First-principles data

Formula	Symmetry	Case	Functional	Remark	Result
zinc-blende GaAs	F-43m	N on As's site, charge 0, atom: As with 4 Ga at 2.45 to 2.50 Å, 3.9 Å from the defect	HSE06 ΔSCF on r2SCAN geometries	such values missed their lab check; one k-point can split like atoms by about 0.3 eV	As 3d core-level shift relative to the perfect crystal -0.02 eV
Al2O3 on the As-terminated In0.5Ga0.5As(001) surface	-	As atom (bonded to 2 Ga at 2.48 to 2.50 Å and 2 In at 2.62 to 2.63 Å; 9.7 Å into the In0.5Ga0.5As from the interface) in a stack	r2SCAN ΔSCF on HSE06 geometries	atoms' shifts narrowly missed their lab check; one small model of the interface; the alloy is an ordered stand-in	As 3d XPS peak shift toward higher binding energy from the average position inside the In0.5Ga0.5As 0.01 eV